AgH3NBr (space group P21/m), (010) surface, 11.8 Å film by rev-vdW-DF2 → IP 5.35 eV